Calculated properties

RuFeCd₂O₆ in #63 / PBE+U / maximum local spin moment 4.180 μ_B
BaRu₂Sb₂S in #123 / WC / calculated electronic band gap 0.00 eV